Simulation summary

rev-vdW-DF2 gives solid Cr(C2HF2N)(CO)5 (C2HF2N has SMILES [C-]#[N+]C(F)F) (molecular crystal, space group P-1, 2 formula units per primitive cell) an average Cr–C bond length of 1.897 Å, a nearest O–H distance between neighboring molecules of 2.34 Å, a nearest F–C distance between neighboring molecules of 3.11 Å, a nearest O–C distance between neighboring molecules of 3.16 Å and a nearest Cr–F distance between neighboring molecules of 3.92 Å.